Computed values

r²SCAN+rVV10 predicts that the ligand transfer F* + Si(CH3)3(NMe2) → NMe2* + SiF(CH3)3, which hands NMe2 to a top Si atom (originally bonded to 3 N and 1 F) on F/NH-terminated β-Si₃N₄(0001) (6.0 F/nm², 6.0 NH/nm²) (1.50 nm² surface cell) has a Bader charge of the reacting F atom at the transition state of -0.89 e and a Bader charge of the reacting N atom at the transition state of -1.51 e.
r²SCAN+rVV10 predicts that the ligand transfer F* + SiH2Cl2 → Cl* + SiH2FCl, which hands Cl to a top Al atom (originally bonded to 3 O and 3 F) on (0001) surface of fluorinated α-Al₂O₃, 15.3 F atoms/nm² (1.37 nm² surface cell) has a Bader charge of the reacting F atom at the transition state of -0.93 e, a Bader charge of the reacting Si atom at the transition state of 2.92 e and a Bader charge of the reacting Cl atom at the transition state of -0.74 e.
r²SCAN+rVV10 gives the ligand transfer F* + In(CH3)3 → CH3* + InF(CH3)2, which hands CH3 to a top In atom (originally bonded to 3 O and 3 F) on fluorinated bixbyite In₂O₃(111) with 3.4 F/nm² (1.78 nm² surface cell) a Bader charge of the reacting F atom at the transition state of -0.81 e and a Bader charge of the reacting C atom at the transition state of -0.39 e.